Calculated properties

Br5 Cl1 Cs2 Li4 (No. 121) was studied in DFT (LDA), where its CsLi2Br3–CsLi2Cl3 mixing energy (P-4m2 endmembers as reference) equals -4.022 meV per atom.